{"compound": "B2NP", "space_group": "P-6m2, no. 187", "system": "at a pressure of 4 GPa", "method": "PBE+D3", "effective mass of electrons [m₀]": 0.09}
{"compound": "ordered CsPbCl0.5Br2.5", "space_group": "Fmm2, no. 42", "system": "(010) plane strained biaxially by -2.4%", "method": "r²SCAN", "effective mass of electrons [m₀]": 0.26}
{"compound": "Sc3Al2InN6", "space_group": "P1, no. 1", "system": "P1 configuration", "method": "GGA-PBEsol", "effective mass of electrons [m₀]": 0.49}
{"compound": "Nb3N5", "space_group": "Cmcm, no. 63", "system": "+3.6% [100] uniaxial strain", "method": "GGA-PBE", "effective mass of electrons [m₀]": 0.39}
{"compound": "SnSi3C4", "space_group": "Amm2", "system": "+1.6% uniaxial strain along [100]", "method": "GFN1-xTB (tight binding)", "effective mass of electrons [m₀]": 0.42}
{"compound": "ordered Mg0.5Zn0.5HfO3", "space_group": "R3, no. 146", "system": "(0001) plane strained biaxially by -2.4%", "method": "GGA-PBEsol", "effective mass of electrons [m₀]": 1.53}
{"compound": "ScGa2AlO6", "space_group": "R3, no. 146", "method": "GGA-PBEsol", "effective mass of electrons [m₀]": 0.36}
{"compound": "La2ScGaO6", "space_group": "Fm-3m, no. 225", "method": "GGA-PBEsol", "effective mass of electrons [m₀]": 0.60}